First-principles data

| formula | space group | functional | result |
|---|---|---|---|
| ordered Si0.5Ge2.5N4 | Pm, monoclinic | DFT-PBEsol | Si3N4–Ge3N4 mixing energy (P63/m endmembers as reference) 9.223 meV per atom |
| Ta2ZrSi9C12 | P31m, trigonal | DFT-PBEsol | mass per unit volume 5.121 g/cc; ⟨d_NN⟩ 1.922 angstrom; length of lattice vector a 5.478 angstrom; lattice parameter c 10.61 angstrom; mean bond length at the Ta site for 4-fold coordination 2.056 angstrom; mean bond length at the Zr site for 4-fold coordination 2.146 angstrom |